DFT results

crystal & symmetry & system & theory & remark & result \\
\hline
a-InGaO (In:Ga = 3:1) & - & O atom (bonded to 2 In and 1 Ga; 3.46 Å from the defect) at interstitial H (charge -1; as a hydroxyl; nearest metals In at 2.6 Å, Ga at 2.6 Å, In at 2.8 Å, In at 2.8 Å and In at 3.1 Å) & r²SCAN & such values missed their lab check; a learned potential made the glass; it may ionize in a larger cell; metals trap two of the electrons, and in HSE06 such forms are almost never as stable as charge +1; includes a lasting rearrangement of the glass & ¹⁷O quadrupolar coupling constant C_Q 2.73 MHz; quadrupolar asymmetry parameter η$_{Q}$ 0.21 \\
2H-MoSe2 & P63/mmc & interstitial C & DD-RSH-CAM & a lower state may be missing; a charge may not be stable; this method missed its lab check on levels & zero-phonon line for hole capture in charge state -1 0.82 eV; E$_{rel}$ (h⁺ capture at q = -1) 0.50 eV; mean energy of the phonons coupled to hole capture by a centre of charge -1 21 meV; lower bound on the electron–phonon coupling strength (Huang–Rhys S) for hole capture at defect charge -1 24.3; classical hole capture barrier (q = -1) 0.05 eV \\